Computed values

compound; symmetry; system; theory; remark; result
the aqueous cleavage of the Ge-Ge bond of GeH(GeH3)(OH)-GeH3 (a cluster model of germanium) by OH⁻; -; 3 further explicit waters, etchant at 1 mol/L, associative path; ωB97M-V/C-PCM//B3LYP-D4; "this method missed its lab check; the change with temperature is unreliable; ωB97M-V's barriers for Ge and SiGe are far above those from measured etch rates"; common logarithm of the transition-state theory (TST) rate per bond per second in 1 molar etchant at 80 °C 1.0
free-standing Hf0.5Zr0.5O2 slab (parent phase: tetragonal P42/nmc, orientation: (100), cation layers: 8); -; Miller indices referred to a 3.6 × 3.6 × 5.2 Å cell, alternating Hf and Zr planes, 5 H2O adsorbed per 37 Å² cell on each surface; PBEsol on r2SCAN+rVV10 geometries; "the same calculation in r2SCAN+rVV10 missed its lab check; rough, as the bare film leaves this phase"; adsorption energy per H2O relative to the bare film (negative if favorable) -0.973 eV
hydroxylated In2O3 (bixbyite) (111), 3.4 bridging OH/nm^2; -; reaction O-H* + In(NMe2)3 → O-In(NMe2)2* + HNMe2 (first ligand exchange), slab model with a 1.78 nm² lateral cell; r2SCAN+rVV10; -; zero-point energy correction to the adsorption energy before reaction 0.01 eV
O at an interstitial site in amorphous In-Ga-Zn oxide (In:Ga:Zn = 2:1:1 at. ratio); -; at a site where it rests at charge 0 as a peroxide ion, with O bonded to Zn at 2.09 Å, Zn at 2.13 Å, In at 2.36 Å, and O bonded to Ga at 1.95 Å, Zn at 2.08 Å, In at 2.36 Å; HSE06; "a learned potential made the glass; not checked against measurements, and a related check on crystals missed; a single hole may be bound too weakly; one site in one model; includes a lasting rearrangement of the glass"; correlation energy U -1.03 eV
gas-phase ion-pair dissociation e⁻ + AlCl(OSiH3) → Al(OSiH3)⁺ + Cl⁻ + e⁻; -; -; r2SCAN-D4//ωB97X-D3(BJ); not checked against measurements; reaction threshold energy from thermochemistry at 0 K 8.39 eV
gas-phase reaction SiF3(NHiPr) → SiHF3 + HN=CMe2; -; -; ωB97M-V//PBE0-D3(BJ); not checked against measurements; "298 K reaction enthalpy 156.9 kJ/mol; free energy change ΔG for the reaction at 298 K, 1 bar 109 kJ/mol; free energy change ΔG for the reaction at 500 K, 1 bar 75 kJ/mol; free energy change ΔG for the reaction at 700 K, 1 bar 41 kJ/mol"
rutile TiO2 with 1 In for Ti and 1 interstitial H in 8 formula units; -; lowest arrangement found, stress-free, space group P1, the ideal rutile cell's axes a ≤ b, single domain at 0 K and fixed strain; PBEsol; "the same calculation in r2SCAN+rVV10 missed its lab check; undoped rutile TiO2 comes out much too soft"; "lowest principal static k-value 40.7; principal static dielectric constant ε2 (ε1 ≤ ε2 ≤ ε3) 80.8; maximum static dielectric eigenvalue ε_max 149"
dangling bond on an N atom bonded to three Ga, near SiO2/polar-Al0.25Ga0.75N interfaces; -; 1.1 Å inside Al0.25Ga0.75N from interface 2 between its (000-1) N face and SiO2, Fermi level at the Al0.25Ga0.75N valence band maximum, H2 molecule as reference; HISS; "one site in one model; not checked against measurements"; "E_f from the H-passivated site, q = 0 2.73 eV; E_f from the H-passivated site, q = -1 5.13 eV"
reaction RhCl* + H* → Rh* + HCl* on Si-terminated MnP-type RhSi(011) (axes b < a < c); -; -; rev-vdW-DF2; this method missed its lab check; barrier height from the separately adsorbed reactants 1.40 eV
cluster of 3 Au atoms on the bare TaC(100) surface; -; most stable three-dimensional or standing geometry; r2SCAN+rVV10; -; "shortest Au-Au internuclear distance in the cluster 2.60 Å; nearest-neighbour distance to surface C 2.19 Å; Bader net charge on the supported cluster (positive = electron-deficient) -0.80 e; total Hirshfeld spin moment of the cluster 0.0 μ_B; cluster–substrate binding energy excluding the relaxation of the detached cluster (positive = bound) 5.03 eV"
N vacancy in a TaN(001)-electrode stack of amorphous Al2O3 holding 4.8 more O per nm²; -; electrode plane in contact with the oxide, interface 1, first shell of 5 Ta, defect coverage 8.0×10¹³ cm⁻²; LAK; "one site in one model; includes a wider rearrangement of the stack; only its sign was checked against measurements"; ΔSBH for electrons (positive = increase in effective work function) 0.17 eV
AlN; P63mc; cleavage through a sheet of interstitial H in the (10-10) plane, wurtzite structure, 3.24 H per nm² or 1 per 2 primitive cells of the plane, neutral cell, cut between atomic planes 1.79 Å apart, with Al and N outermost on both sides; r2SCAN+rVV10 on r2SCAN geometries; "not checked against measurements; may depend on the slab's thickness"; "change in relaxed work of separation per H atom (bulk-to-surface segregation energy, negative if embrittling) -3.18 eV; relative change in relaxed W_sep vs. the pure crystal -31.5 %; relaxed cleavage energy (sum over both faces) 3.59 J/m^2"
dissociation of adsorbed SiH2SiH2 into 2 adsorbed SiH2 on the Si-terminated Mo5Si3(110) surface; -; -; harmonic transition-state theory on optB88-vdW//rev-vdW-DF2; "the same calculation in rev-vdW-DF2 missed its lab check on barriers; the saddle has no imaginary mode on a rigid slab"; "decadic logarithm of the forward rate coefficient in s⁻¹ at 200 °C 8.9; decadic logarithm of the forward rate coefficient in s⁻¹ at 300 °C 9.5; decadic logarithm of the forward rate coefficient in s⁻¹ at 400 °C 9.9; log10(k_rev/s⁻¹) at 300 °C, per site at unit coverages 7.6"
alpha-quartz silicon dioxide; P3221, no. 154; defect pair of a C substitutional on Si and an interstitial H atom, charge 0, spin 1/2, about C1 symmetry, nucleus: O with 1 C at 1.33 Å and 1 Si at 1.60 Å, 1.33 Å from the atom with the most spin; HSE06; this charge is never the stable one; p-orbital spin population in the atom's PAW sphere 0.058 electrons
amorphous HfO2 with 6.7 OH per nm²; -; reaction O-H* + PCl3 → O-PCl2* + HCl, 1.19 nm² cell; optB88-vdW//r2SCAN+rVV10; "not checked against measurements; one patch of a glass that a learned potential made; other bonds change too"; net reaction energy with reactants and products at infinite separation -0.34 eV
Ga,F-codoped monoclinic ZrO2 (P21/c) with Ga on 6.25% of cation sites and F on 3.12% of anion sites; -; zero pressure, one Zr30Ga2O62F2 SQS; PBEsol; not checked against measurements; energy above the polar orthorhombic phase (Pca2_1) -43.0 meV per formula unit
SiI3CH2CHCH2 on the Si-terminated IrSi(011) surface (axes b < a < c); -; -; RPBE//rev-vdW-DF2; the same calculation in rev-vdW-DF2 missed its lab check; "surface binding energy of the adsorbate, Eb (negative if bound) 0.17 eV; reaction energy of formation from gaseous CH4, SiH4, HI and H2 1.65 eV"
molybdenum mononitride; Pnma, no. 62; H diffusing interstitially, at the highest saddle for diffusion within the (100) plane, H next to 1 N, host N displaced off the lattice sites; r2SCAN; -; "QTAIM atomic charge q(H) 0.20 e; H Bader volume 1.7 Å^3"
F adatom on clean Cu(100); -; 0.99 adsorbates per nm²; r2SCAN+rVV10; this method missed its lab check; "adsorption energy, negative when adsorption is favourable -4.21 eV; E(adsorbate/surface) − E(surface) − ½E(F2) -3.34 eV"
clean Si(001)-2×1; -; reaction SnH4(g) → SnH3* + H* (dissociative adsorption) at neighbouring atoms of two dimers in one row (bare Si and bare Si), 2.36 nm² cell; HSE06-D3(BJ)//r2SCAN+rVV10; "r2SCAN+rVV10 missed its lab check on barriers; a barrierless path may exist; a state with two lone dangling bonds may have a lower, spin-polarized form"; "activation energy from the adsorbed state 0.14 eV; TS energy vs. separated reactants -0.68 eV; reverse barrier 1.82 eV"
Si dangling bond (Si_2Ge≡Si•) near the interface between nitrided SiO2 and Si0.75Ge0.25(110) strained to the Si lattice; -; 1.0 angstroms inside the Si0.75Ge0.25 from interface 2; r2SCAN; "one site in one model; shallow levels aren't counted"; "energetically favoured charge state with EF at the top of the Si0.75Ge0.25 valence band 0.00 e; stable charge state at the CBM of Si0.75Ge0.25 -1 e"
gas-phase reaction AsHCl2 → AsCl2 + H; -; -; ωB97M(2)//PBE0-D3(BJ); -; DH_298 (bond dissociation enthalpy) 275.6 kJ/mol
an isolated pair of neutral Ni and Pb atoms; -; lowest electronic state found, relative to the separate atoms; scalar-relativistic r2SCAN; not checked against measurements; "V(r = 0.35 Å) 8089.5 eV; V(r = 0.4 Å) 5538.1 eV; V(r = 0.45 Å) 3918.7 eV; V(r = 0.5 Å) 2824.2 eV; V(r = 0.6 Å) 1494.8 eV; V(r = 0.7 Å) 832.1 eV"
an extra C atom in amorphous Ta2N; -; in one cell, at the highest saddle of the easiest endless path, with nearby atoms Ta 2.00, Ta 2.03, Ta 2.18, Ta 2.42 Å away; r2SCAN; a learned potential made the glass; "imaginary vibrational frequency of C in the fixed host (lowest of three modes) 77 cm⁻¹; median of the three carbon vibration frequencies in the frozen-host approximation 433 1/cm; carbon vibrational wavenumber in the fixed host (highest of three modes) 849 1/cm"
SrAu2Al2; P4/nmm; r2SCAN structure; PBEsol; -; mean Fermi velocity vF 6.67 ×10⁵ m/s
gaseous SbF2; -; name: antimony difluoride; ωB97M-V without VV10//ωB97X-D3(BJ); not checked against measurements; rotationally averaged electronic polarisability in the static limit 5.80 Å^3
MgSiO3 glass; -; reaction Si-O + H2O → Si-OH + H-O of one molecule with one Si-O bond, local environment of one typical 1.61 Å bond: 4 O around the attacked Si, 1 Si and 3 Mg around the departing O, with angles of 82°, 99° and 113° to the bond at the latter; rev-vdW-DF2 on r2SCAN+rVV10 geometries; "barely checked against measurements; a learned potential made the glass; other bonds change too; probably about 0.2 eV too low, to judge by coupled cluster on molecules; the search is unsure in glasses with a metal; the attacked bond doesn't fully break"; TS energy (relative to the isolated molecule and bare glass) 1.51 eV
+2 charge state of the peroxide created when holes self-trap in amorphous 10:1:1 In-Ga-Zn oxide; -; in a few-Å radius around a VBM O site, initial first shell: 1 Ga at 1.89 Å and 3 In at 2.10, 2.25, 2.38 Å; r2SCAN; "a learned potential made the glass; not checked against measurements, and a related check on crystals missed; a single hole may be bound too weakly; one site in one model; includes a lasting rearrangement of the glass; the holes would rather be in the valence band"; correlation energy U -0.38 eV
α-aluminum oxide; -; interstitial Ir atom, total spin moment of 1 μB in the +2 charge state and 0 μB in the +1 charge state; DD-r2SCAN; such barriers missed their lab check, and real ones can be far lower; "classical electron-capture energy barrier from the crossing of the configuration-coordinate curves, initial charge +2 1.66 eV; nonradiative electron capture barrier in the Marcus approximation, charge state +2 before capture 0.69 eV; Marcus barrier height for hole trapping at the defect with charge +1 1.67 eV"
aqueous [Sn(NH3)2(H2O)2]²⁺ ion; -; seesaw geometry, singlet state; B3LYP-D4/C-PCM with 12 explicit outer waters; -; "average Sn–N distance for coordinated ammonia 2.321 Å; average tin–water bond length 2.502 Å; number of hydrogen bonds accepted from the solute by outer-shell water molecules 6; number of hydrogen bonds accepted from outer-sphere water molecules 1"
the gas-phase dissociation ZrCl4(OMe2) → ZrCl4 + Me2O; -; -; PBE0-D3(BJ)//ωB97X-D3(BJ); not checked against measurements; BDE(0 K) 0.68 eV
single Ni adatom on the adsorbate-free Ti-terminated TiN(111) face; -; -; transition-state theory on RPBE with rev-vdW-DF2's prefactor; "the same calculation in r2SCAN+rVV10 missed its lab check on barriers; the program warned about an electronic state; the slab's magnetism may be an artefact"; "site-to-site jump frequency per path along the easiest direction at 25 °C 1.1e+10 s⁻¹; site-to-site jump frequency per path along the easiest direction at 100 °C 3.2e+10 s⁻¹"